First-principles data

Formula & Symmetry & Method & Remark & Result \\
\hline
Hf$_3$PbO$_8$ & #3 & r²SCAN & - & mean Bader basin volume (Pb) 13.4 Å³; mean Bader basin volume (Hf) 10.1 Å³; mean Bader basin volume (O) 13.4 Å³ \\
Rh$_4$MgSe$_8$ & #216 & r²SCAN & - & nearest neighbours (Rh–Se) 2.47 Å; nearest neighbours (Mg–Se) 2.53 Å \\
PtBa$_2$Si & #160 & r²SCAN+rVV10 & - & bulk modulus 19 GPa \\
Al$_2$CuPd$_9$ & #123 & r²SCAN & - & electrons per atom (filled shells, Pd 4d) 9.3; band centre from the Fermi level (filled shells, Pd 4d) -2.82 eV; electrons per atom (filled shells, Cu 3d) 9.7; band centre from the Fermi level (filled shells, Cu 3d) -2.25 eV; electrons per atom (filled shells, Al 3p) 1.9; band centre from the Fermi level (filled shells, Al 3p) -3.97 eV \\
GaTlK$_2$F$_6$ & #148 & r²SCAN & - & electron mass (in the ab plane) 0.97 m_e; electron mass (along c) 2.0 m_e \\
Ba$_4$Re$_2$O$_{12}$B & #8 & r²SCAN & - & electron mass (along b) 1.4 m_e; electron mass (at 2° from a) 3.0 m_e; electron mass (at 2° from the normal to the ab plane) 36 m_e \\
Rb3Tl3MgCl8 & R-3m & r²SCAN+rVV10 & - & mean electron mass 1.40 electron masses \\
C12H24AgI3S6 & C2/m & r²SCAN+rVV10 & - & bulk over shear modulus 1.79; longitudinal sound speed 2.88 km/s; transverse sound speed 1.63 km/s; mean sound speed 1.81 km/s; Debye temperature 235 K; minimum lattice thermal conductivity 0.65 W/(m K) \\
RuCaGe & #129 & r²SCAN & - & field gradient Vzz (Ca) -1.44 ×10²¹ V/m²; field gradient's asymmetry (Ca) 0.00; quadrupole coupling size (Ca) 1.42 MHz; highest NQR line (Ca) 0.305 MHz; field gradient Vzz (Ru) 8.05 ×10²¹ V/m²; field gradient's asymmetry (Ru) 0.00 \\
AgCuB$_2$F$_8$ & #164 & r²SCAN shifted to the HSE06 gap & - & onset of direct absorption at 1 per μm 7.03 eV; calculated onset above band gap 3.70 eV; onset of direct absorption at 10 per μm 9.67 eV; direct absorption at 589 nm 0.00 per μm; efficiency of an ideal solar cell 0.5 μm thick by direct absorption 0.4 % \\
ZnMnAs2O7 & P21/c & r²SCAN+U & - & distance to the next valence band of its spin 0.06 eV \\
CdNaRb$_2$F$_6$ & #225 & r²SCAN & - & unscreened plasma energy of free electrons 0.70 eV; lowest plasmon 0.63 eV; width of clear window above plasmon 0.36 eV; sunlight absorbed by an opaque piece 84 %; daylight through a 10 nm film 73 %; mean interband ε2 from 800 to 2500 nm 1.6 \\
MnNiZn2 & I4/mmm & r²SCAN & metallic, and in good metals electrons carry most of the heat & bulk over shear modulus 2.92; longitudinal sound speed 4.63 km/s; transverse sound speed 2.24 km/s; mean sound speed 2.52 km/s; Debye temperature 321 K; minimum lattice thermal conductivity 0.93 W/(m K) \\
C14H14N4S4 & C2/c & r²SCAN+rVV10 shifted to the HSE06 gap & - & refractive index at long wavelengths 1.86; electronic permittivity 3.46; refractive index at 589 nm 1.91; birefringence at long wavelengths 0.202; birefringence at 589 nm 0.233; Abbe number 22 \\
Am2I5 & P21/m & r²SCAN+rVV10 & - & energy of formation -1.52 eV per atom \\
Ti$_6$Sb$_2$S & #189 & r²SCAN & - & magnetisation 0.054 T; spin polarisation at Fermi level 3 % \\
SnSr$_2$ & #225 & HSE06 & - & calculated least direct gap 0.91 eV; calculated band gap with spin-orbit coupling 0.83 eV; calculated least direct gap with spin-orbit coupling 0.83 eV \\
LiC$_5$H$_3$O$_4$N$_2$·H$_2$O & #1 & r²SCAN+rVV10 & - & elastic constant (C45) 9.5 GPa; elastic constant (C46) 4.8 GPa; elastic constant (C56) 3.3 GPa \\
Ga$_2$Ag$_3$Mg & #65 & r²SCAN & - & width of hyperbolic range 0.00 eV; mean interband ε2 from 800 to 2500 nm 35 \\
UPb$_2$Rb$_2$Se$_6$ & #12 & r²SCAN+rVV10 & - & mean Bader basin volume (Rb) 29.5 Å³; mean Bader basin volume (Pb) 26.1 Å³; mean Bader basin volume (U) 18.9 Å³; mean Bader basin volume (Se) 37.9 Å³ \\
C$_{11}$H$_{13}$BrN$_2$O$_2$S$_2$ & #2 & r²SCAN+rVV10 & - & electron density of states mass 4.6 m_e; effective density of conduction states at 300 K 2.5e+20 per cm³; distance to the next conduction band 0.03 eV; hole mass 7.3 m_e; hole density of states mass 9.1 m_e; effective density of valence states at 300 K 6.9e+20 per cm³ \\
AlTiSc$_2$N & #123 & r²SCAN & - & mean Bader basin volume (Sc) 11.4 Å³; mean Bader basin volume (Ti) 13.4 Å³; mean Bader basin volume (Al) 30.5 Å³; mean Bader basin volume (N) 13.4 Å³ \\
La3Ir2Cu2Si4 & Immm & r²SCAN & - & volume 19.4 Å³ per atom \\
Ag$_3$Pd$_2$ & #11 & r²SCAN & - & plasma frequency 5.33 eV; rms Fermi velocity 6.70 ×10⁵ m/s; resistivity times mean free path 12.9 ×10⁻¹⁶ Ω m²; lowest plasma frequency 4.56 eV; highest plasma frequency 6.20 eV; resistivity times mean free path along best axis 9.11 ×10⁻¹⁶ Ω m² \\